Computed values

DFT (r2SCAN) gives BaMg5Sn2 (space group Immm) a (ρλ)_max (worst transport axis) of 67.4 ×10⁻¹⁶ Ω m².